First-principles data

gas-phase oxygen transfer Ru(cymene) + N2O → RuO(cymene) + N2, cymene: p-cymene by ωB97X-D3(BJ) (ωB97X-V for some structures) → entropy of activation at 298 K and 1 bar (singlet pathway, from separated reactants) -178.7 J/(mol K), ZPE correction to the singlet barrier height measured from the isolated reactants 4.7 kJ mol⁻¹
AlSb (F-43m) with Cd replacing 3.12% of the Al atoms (5.4×10²⁰ cm⁻³), ordered doping with neutral centers, lattice parameters constrained to undoped r2SCAN+rVV10 values, excluding spin-orbit coupling by r2SCAN meta-GGA (remark: not checked against measurements) → doping-induced valence band edge shift (aligned at the host cores) 0.106 eV, Bloch spectral weight of the VB edge 91 %, VBM weight on Cd 2.5 %, energy shift of the bottom of the conduction band on doping, with the cores of the host atoms lined up 0.047 eV, spectral weight retained by the conduction band edge 98 %, Cd character of the CBM 0.8 %
SiH<sub>2</sub>Cl on NiSi(111), Ni/Si-terminated, precovered with EtCp at 1.9 nm⁻², cell cross-section 1.54 nm^2 by rev-vdW-DF2 (remark: this method missed its lab check on clean surfaces; the clean surface's cell may differ in width) → change in adsorption energy relative to the clean surface (positive = weaker binding) -0.05 eV
extra carbon atom in an interstitial position near the Al<sub>2</sub>O<sub>3</sub>/SiC(0001) boundary (4H polytype), 1.1 Å deep in a-Al<sub>2</sub>O<sub>3</sub> on Si-face 4H-SiC (0001), interface 1, bonded to 1 Al and 2 O in charge state +2, to 3 Al and 1 O in charge state -2 by r2SCAN meta-GGA (remark: one site in one model; includes a wider rearrangement of the stack; its depth differs with its charge; the same calculation in HSE06 missed its lab check) → effective Hubbard correlation energy U of the defect at charge 0 0.95 eV
Si(111) terminated with one H per outermost Si atom, etch step Cl2(g) → Cl (on a further Si) + Cl (on a further Si), with the surface's Si-Si and Si-Si parted, and Si-H formed (the first reaction of Cl2 near the Si-Si back bond of (*Si)2SiCl2; once the site has reacted with 1 HCl), 1.15 nm^2 surface supercell by HSE06-D3(BJ)//r²SCAN+rVV10 (remark: r2SCAN+rVV10 missed its lab check on barriers; another bond may react more easily; its electronic state is in doubt) → activation energy E<sub>a</sub>, referenced to the adsorbed state 0.93 eV, energy of the transition state relative to the isolated reactants 0.66 eV, barrier height for the reverse reaction 1.63 eV, effective activation energy E<sub>a</sub>,eff (largest uphill climb from any state to a later one) 0.93 eV
Ti-site co-substituted BaTiO<sub>3</sub> perovskite (1 In + 1 Nb, 8-f.u. cell), lowest-energy config. found, stress = 0, SG Cm, pseudocubic a ≤ b ≤ c by PBEsol on r²SCAN+rVV10 geometries (remark: not checked against measurements) → avg. Ba Born effective charge (BEC, aa component) 2.78 e, average Born dynamical charge of Ba along b 2.78 e, average c-axis Born charge of barium 2.84 e, avg. Ti Born effective charge (BEC, aa component) 6.03 e, average Born dynamical charge of Ti along b 6.03 e, average c-axis Born charge of titanium 5.55 e
wurtzite AlN doped with 33.3% Y on the cation sites, (0001)-oriented film at +2% biaxial strain, single Al<sub>32</sub>Y<sub>16</sub>N<sub>48</sub> special quasirandom structure, lowest unconstrained polarization-switching path found for 48 formula units by r²SCAN+rVV10 (remark: not checked against measurements) → polarization switching barrier 34.5 meV per formula unit
α-cristobalite SiO2(101) with 2.4 OSiMe3 and 2.4 OH per nm², F atom (in a molecule with no bond to the surface; bonded to Cl; accepting an H bond from O; one of 2 alike) of intact adsorbed ClF3, coverage 0.61 per nm² by HSE06 ΔSCF on r²SCAN+rVV10 geometries (remark: its lab check passed, but had no case like this; one of several forms of this termination; at best metastable, as a reacted form is lower) → F 1s binding energy (referenced to the vacuum level of the adsorbate-free surface, calibrated to one measured line) 690.12 eV
wurtzite aluminum nitride (space group P6<sub>3</sub>mc), As atom occupying an Al lattice site (As<sub>Al</sub>), M<sub>tot</sub> = 0 μ_B at q = 0, M<sub>tot</sub> = 1 μ_B at q = -1 by r2SCAN meta-GGA (remark: one charge is never the lowest (negative U); such values missed their lab check) → emission linewidth at 0 K for hole capture by the -1 charge state 0.53 eV
cubic Cu<sub>2</sub>O (cuprous oxide) (space group Pn-3m), Cl-Zn pair (Cl<sub>O</sub>–Zn<sub>Cu</sub>), charge 0, atom: Cu with 1 O at 1.93 Å, 1 Zn at 2.36 Å, 2 Cu at 2.47 to 2.58 Å and 1 Cl at 2.51 Å, 1.7 Å from the defect by r2SCAN meta-GGA → ground-state q<sub>Bader</sub>(Cu) 0.34 e, Δq<sub>Bader</sub>(Cu) relative to the pristine bulk -0.21 e
monoclinic HfO2(010) between Pt(111) electrodes, O atom (bonded to 4 Hf at 2.14 to 2.25 Å; 3.6 Å from the defect's centre; 4.2 Å into the monoclinic HfO2(010) from the electrode's outer plane) at F on O's site (2.4 Å into the monoclinic HfO2(010) from the electrode's outer plane) in a stack by LAK ΔSCF on r²SCAN geometries (remark: atoms' shifts narrowly missed their lab check; one small model of the interface; the oxide's binding energies are probably too high) → O 1s core-electron binding energy (CEBE) from the Fermi level, with one-line calibration to experiment 530.31 eV
bare α-Fe2O3(01-12), reaction Fe* + WF6(g) → [1 W in Fe's place, with 3 F adsorbed]* + FeF3(g) at a top Fe atom (originally bonded to 5 O), 1.35 nm² cell by HSE06-D3(BJ)//r²SCAN+rVV10 (remark: not checked against measurements; a structure isn't fully relaxed) → conversion energy ΔE<sub>conv</sub> -1.61 eV
a-InZnO (In:Zn = 5:1), O atom (bonded to 4 In at 2.14 to 2.35 Å), quenched sample no. 7, free of defects by r2SCAN meta-GGA (remark: such values missed their lab check; a learned potential made the glass) → nuclear quadrupole coupling constant C_Q of ¹⁷O 3.54 MHz, asymmetry parameter η of the electric field gradient tensor 0.32
adsorbate-free W(110), C atom (in C2H4; bonded to 2 H and C, and to 3 W of the surface) of the adsorbed product of the step Et* → CH2=CH2* + H* (earlier: Et is adsorbed alone), at a coverage of 0.88/nm² by RPBE ΔSCF on r²SCAN+rVV10 geometries (remark: its lab check passed, but had no case like this; the product may have lower forms) → E<sub>B</sub>(C 1s) (E<sub>F</sub> = 0, calibrated to one experimental line) 284.66 eV
a-GaZnO (Ga:Zn = 1:5), O atom (bonded to 1 Ga and 3 Zn; 3.51 Å from the defect) at interstitial H (charge +1; as a hydroxyl; nearest metals Ga at 2.4 Å, Zn at 2.4 Å, Zn at 2.5 Å, Ga at 2.6 Å and Zn at 2.7 Å) by LAK on r²SCAN geometries (remark: such values missed their lab check; a learned potential made the glass) → nuclear quadrupole coupling constant C_Q of ¹⁷O -2.06 MHz
monoclinic Al<sub>7</sub>BN<sub>8</sub> (space group Cm), Re atom occupying a B lattice site (Re<sub>B</sub>), chemically ordered alloy by G0W0@r²SCAN + r²SCAN relaxation energies (remark: spin-orbit coupling matters here, and is left out; less sure for a partly filled d or f shell; a charge may not be stable; an unsure finite-size correction; the host's gap may be too narrow; not converged with the cell's size; not checked against measurements) → (+3/+4) charge transition level above the VBM 0.28 eV
Ir(cyclo[C(CH<sub>2</sub>)CHCHCHCH])* → Ir* + cyclo[C(CH<sub>2</sub>)CHCHCHCH]* on Ir(211) with 3.7 O/nm² preadsorbed, cell cross-section 1.09 nm^2 by RPBE//rev-vdW-DF2 (remark: the barrier may be far too high, as the path may not begin at the reactant's lowest pose; the layer rearranges into a higher form than its reference, and a lower one may exist; the clean surface was searched harder than the layer; DFT didn't follow the whole path; it binds differently on the clean surface) → change in apparent activation energy relative to the clean surface, both measured from the gas phase 1.76 eV
CH3OH adsorbed on Ru(0001) precovered with 1.9 chd per nm², 1.59 nm² cell, chd: 1,3-cyclohexadiene by rev-vdW-DF2 (remark: this method missed its lab check on clean surfaces; the clean surface's cell may differ in width) → change in adsorption energy relative to the clean surface (positive = weaker binding) 0.09 eV
In-Ga-Zn oxide (amorphous, 2:3:1 metal atomic ratio), O atom (bonded to 2 Ga and 2 Zn; to 1 In, 2 Ga and 1 Zn without the defect; 1.84 Å from the defect) at an O vacancy with one H 3.9 Å away (charge -1; as H on metal; the missing O was bonded to 1 In, 2 Ga and 1 Zn; the metals nearest to the vacant site are Zn at 1.5 Å, Ga at 1.8 Å, Ga at 2.1 Å, Zn at 2.6 Å and In at 3.6 Å) by LAK on r²SCAN geometries (remark: such values missed their lab check; a learned potential made the glass; metals trap two of the electrons, and in HSE06 such forms are almost never as stable as charge +1) → nuclear quadrupole coupling constant C_Q of ¹⁷O 2.58 MHz
Ruddlesden-Popper form of Ba<sub>3</sub>Hf<sub>2</sub>O<sub>7</sub>, (001) orientation, film under -2% biaxial strain, in Ccce by r²SCAN+rVV10 (remark: not checked against measurements; its symmetry isn't settled) → calculated band gap E<sub>g</sub> 4.08 eV
4H-silicon carbide, Fe atom occupying a Si lattice site (Fe<sub>Si</sub>), at the h site of Si, total magnetic moment 5 μ_B for q = -1 and 4 μ_B for q = -2 by r2SCAN meta-GGA (remark: one charge would lose its carrier to a band; such barriers missed their lab check, and real ones can be far lower) → classical electron-capture energy barrier from the crossing of the configuration-coordinate curves, initial charge -1 0.06 eV, Marcus barrier for electron capture in charge state -1 0.06 eV
borosilicate glass with four B to 15 Si (modelled as Si30B8O72), reaction Si-O + HCl → Si-Cl + H-O of one molecule with one Si-O bond, at one 1.62 Å bond picked as typical, with the attacked Si bonded to 4 O, and the leaving O to 2 Si at an angle of 130° to the bond by r²SCAN+rVV10 (remark: the glass is a bond-switching model; the highest of 2 saddles; rough, as the saddle's unstable mode wasn't resolved) → zero-point energy (ZPE) contribution to the transition state energy, referenced to the isolated molecule and the empty glass 0.14 eV
a-InGaO (In:Ga = 3:1), O atom (bonded to 3 In and 1 Ga; 2.80 Å from the defect) at an O vacancy (charge 0; the missing O was bonded to 3 In and 1 Ga; nearest metals In at 1.5 Å, In at 2.4 Å, Ga at 2.5 Å, In at 2.6 Å and In at 2.8 Å) by r2SCAN meta-GGA (remark: such values missed their lab check; a learned potential made the glass; it may ionize in a larger cell; includes a lasting rearrangement of the glass; the sign means little, as η is near 1) → nuclear quadrupole coupling constant C_Q of ¹⁷O -2.80 MHz, asymmetry parameter η of the electric field gradient tensor 0.93
glassy InGaZnO<sub>4</sub>, O atom (bonded to 1 In, 2 Ga and 1 Zn; 3.38 Å from the defect) at an O vacancy with one H 4.1 Å away (charge -1; as H on metal; the missing O was bonded to 2 Ga and 1 Zn; the metals nearest to the vacant site are In at 2.0 Å, In at 2.1 Å, In at 2.4 Å, Ga at 2.8 Å and Ga at 3.5 Å) by r2SCAN meta-GGA (remark: such values missed their lab check; a learned potential made the glass; it may ionize in a larger cell; metals trap two of the electrons, and in HSE06 such forms are almost never as stable as charge +1) → nuclear quadrupole coupling constant C_Q of ¹⁷O -2.12 MHz, asymmetry parameter η of the electric field gradient tensor 0.79
α-Al2O3 (space group R-3c), C on Al's site next to Zn on Al's site, charge -1, spin 1/2, about C1 symmetry, nucleus: Al with 6 O at 1.75 to 2.06 Å, 3.1 Å from the atom with the most spin by HSE06 hybrid DFT → quadrupole coupling constant C<sub>Q</sub>(²⁷Al) -7.92 MHz, η<sub>Q</sub> 0.67, Voronoi spin population of the atom 0.009 electrons, local s-channel spin population (PAW-sphere projection) 0.002 electrons, N<sub>p</sub>↑ − N<sub>p</sub>↓ in the atom's PAW sphere 0.003 electrons, atomic d spin population ρ<sub>d</sub> (PAW sphere) 0.001 electrons
Ni3Al (space group Pm-3m), I migration by the interstitial mechanism, at rest I takes a site of Al and pushes that atom out, under 1 bar of I2, as if the solution stayed dilute and no compound formed by r²SCAN + harmonic transition-state theory (remark: not checked against measurements; run without spin, though r2SCAN would give the crystal moments; the lowest interstitial has a host atom off its site, which may take a high barrier to reach; in the undisturbed crystal it would dissolve less, bind to vacancies much more strongly and perhaps move faster; the small cell strains the interstitial, raising its energy; the small cell strains the saddle, raising its energy; one saddle of the network is mostly a move of host atoms, with an assumed prefactor; reaching this path from the most stable site may cost more) → common logarithm of the permeability coefficient in atoms per metre per second at 100 °C -88.9, common logarithm of the permeability coefficient in atoms per metre per second at 400 °C -41.6, common logarithm of the permeability coefficient in atoms per metre per second at 800 °C -19.7
amorphous Si<sub>3</sub>N<sub>4</sub> at surface coverages of 4.3 nm⁻² for NH<sub>2</sub> and 4.3 nm⁻² for NH, band of the symmetric N-H stretch of weakly hydrogen-bonded NH2 bonded to Si (one mode per cell) at the reacting site after the step N-H* + Hf(NMe2)4 → N-Hf(NMe2)3* + HNMe2, supercell cross-section 1.2 nm² by r²SCAN+rVV10 (remark: such values missed their lab check in r2SCAN+rVV10; one small patch, and a learned potential made the glass; the product may have lower forms) → harmonic frequency 3462 1/cm, harmonic wavenumber ν̃ of the deuterated analogue (D instead of H) 2503 1/cm
In-Ga-Zn oxide (amorphous, 5:1:6 metal atomic ratio), O atom (bonded to 2 In and 1 Ga at 1.82 to 2.16 Å), quenched sample no. 7, free of defects by r2SCAN meta-GGA (remark: such values missed their lab check; a learned potential made the glass) → nuclear quadrupole coupling constant C_Q of ¹⁷O 5.66 MHz, asymmetry parameter η of the electric field gradient tensor 0.43
the transition state of the gas-phase reaction Hf(CH3O)(MeCp)2(CH3) + cyclo[CH2SiH2CH2SiH2] → Hf(CH2SiH2CH2SiH2OCH3)(MeCp)2(CH3), singlet path; second reactant: a molecular model of a carbosilane ring of two Si; surface modeled: a low-k organosilicate by ωB97X-D3(BJ) → Si-O distance (forming bond) 1.83 Å, Si–O Mayer bond order (forming bond) 0.61
hydroxylated β-Ga2O3(010), with 5.8 terminal OH and 5.8 bridging OH per nm², reaction O-H* + GaI3 → O-GaI2* + HI (first ligand exchange), 1.37 nm² cell by transition-state theory on HSE06-D3(BJ)//r²SCAN+rVV10 (remark: r2SCAN+rVV10 missed its lab check on barriers; a lower path may exist) → base-10 logarithm of the rate constant (s⁻¹) at 100 °C, with the adsorbed state as the initial state -7.8, base-10 logarithm of the rate constant (s⁻¹) at 200 °C, with the adsorbed state as the initial state -3.5, base-10 logarithm of the rate constant (s⁻¹) at 300 °C, with the adsorbed state as the initial state -0.7, base-10 logarithm of the rate constant (s⁻¹) at 400 °C, with the adsorbed state as the initial state 1.3
inward diffusion of H at the ferromagnetic Ni(111) surface, the most weakly bound atom of an adsorbed layer of 10.5 H atoms/nm² (5 per cell), with the others left on the surface, from its most stable site on the surface to that up to 2.15 Å deep by rev-vdW-DF2 (remark: not checked against measurements) → overall energy barrier without zero-point correction 0.82 eV, ΔE<sub>ZPE</sub> (transition state minus initial state) 0.02 eV, preexponential factor A at 300 °C 9.5e+12 s⁻¹
cubic scandium oxide, vanadium atom occupying a Sc lattice site, Wyckoff position 24d, coordinated by 6 O at an average distance of 2.12 Å by r2SCAN meta-GGA → QTAIM charge of the V atom with the defect in the +2 charge state 2.37 e, QTAIM charge of the V atom with the defect in the +1 charge state 2.19 e, QTAIM charge of the V atom with the defect in the 0 charge state 1.93 e, QTAIM charge of the V atom with the defect in the -1 charge state 1.56 e